compound  space group  functional  result
SrSbAs  P21/m  r²SCAN+rVV10  EFG Vzz (Sr) -0.55 ×10²¹ V/m²; (Vxx − Vyy)/Vzz at the Sr site 0.10; Sr quadrupolar coupling magnitude 4.09 MHz; highest Sr NQR frequency 0.681 MHz; EFG Vzz (Sb) -39.6 ×10²¹ V/m²; (Vxx − Vyy)/Vzz at the Sb site 0.12
Hf2Fe3Ru  P63/mmc  r2SCAN meta-GGA  EFG Vzz (Ru) -5.00 ×10²¹ V/m²; (Vxx − Vyy)/Vzz at the Ru site 0.00; Ru quadrupolar coupling magnitude 55.6 MHz; highest Ru NQR frequency 16.7 MHz
Na2ZrMo3O12  C2/c  r2SCAN meta-GGA  EFG Vzz (Na) 0.56 ×10²¹ V/m²; (Vxx − Vyy)/Vzz at the Na site 0.35; Na quadrupolar coupling magnitude 1.40 MHz; highest Na NQR frequency 0.717 MHz; EFG Vzz (Zr) 3.52 ×10²¹ V/m²; (Vxx − Vyy)/Vzz at the Zr site 0.17
Sr2Pd3AgZn4  #115  r2SCAN meta-GGA  EFG Vzz (Sr) -0.53 ×10²¹ V/m²; (Vxx − Vyy)/Vzz at the Sr site 0.93; Sr quadrupolar coupling magnitude 3.94 MHz; highest Sr NQR frequency 0.608 MHz; EFG Vzz (Ag) 9.01 ×10²¹ V/m²; (Vxx − Vyy)/Vzz at the Ag site 0.00